Calculated properties

## trigonal AcCaNaBr6 (P-31c, no. 163)
r2SCAN+rVV10 results
volume: 34.5 Å³/atom